[HSE06 hybrid DFT] interstitial F atom in the vicinity of the a-HfO2/a-InGaZnO4 interface, 5.0 Å into the amorphous InGaZnO4 from interface 2, bonded to 1 In + 1 Zn at charge -1 (remark: one site in one model; shallow levels aren't counted): stable defect charge from VBM to CBM of amorphous InGaZnO4 = -1 e
[HISS] interstitial C near the interface of amorphous Al2O3 on amorphous InGaZnO4, 0.8 Å into the amorphous InGaZnO4 from interface 1, bonded to 1 Ga + 1 O at charge +2 (remark: one site in one model; shallow levels aren't counted): stable defect charge from VBM to CBM of amorphous InGaZnO4 = 2 e